Formula  Symmetry  System  Functional  Remark  Result
H1 In1 S1  #6  uniaxial [001] strain of -1%  rev-vdW-DF2  -  calculated smallest direct gap 1.718 eV
carbon tetraiodide (CI₄)  #121  uniaxial [110] strain of -0.8%  r2SCAN+D3(BJ)  -  volume 37.2 Å³/atom
CdNi2  Pnma  -  BEEF-vdW  -  formation energy 0.11 eV/atom
CH₄N₂Se  #113  -  HSE06+D3  -  lattice constant a 6.237 Å; lattice constant c 5.708 Å; density 1.840 g/cm³; mean distance to the nearest neighbour 1.159 Å; shortest distance from Se to its first shell of neighbours 1.861 Å; longest distance from Se to its first shell of neighbours 1.861 Å
SrPd2Si2  P4/nmm  -  DFT (LDA)  -  density of states within about 0.2 eV of the Fermi level 0.465 states/eV per atom
intermetallic Ca₄Co₃Ir₃Pb₂  #166  under biaxial strain of +1% in the (0001) plane  DFT-r2SCAN  -  volume 19.9 Å³/atom
Ag6CdAl  P4/mmm  -  PET-OMat-S (machine-learned potential)  -  lowest optical phonon at the zone centre (negative if imaginary) 67.48 cm⁻¹
barium uranium chromium oxide Ba₂UCrO₆  #123  ordering with P4/mmm symmetry, 67% of pairs unlike  MACE-MPA-0 (machine-learned potential)  -  volume 15.1 Å³/atom
Au2 C2 N2 O1 S1  #6  same cell size and shape as Ag₂N₂C₂SO  rev-vdW-DF2  -  calculated band gap 1.77 eV
Ti2Mo8AlNi  P-1  -  EAM (force field)  -  lowest optical phonon at the zone centre (negative if imaginary) 130.5 cm⁻¹
chromium mercury oxide CrHgO₂  #166  same cell size and shape as CrZnO₂  DFT-PBEsol  -  magnetic moment 0.61 μB/atom
Cu2 Hg1 S2 Se1 Si1 Te1  #1  -  PET-OMAD-S (machine-learned potential)  without LO-TO splitting  highest zone-center phonon 469 cm-1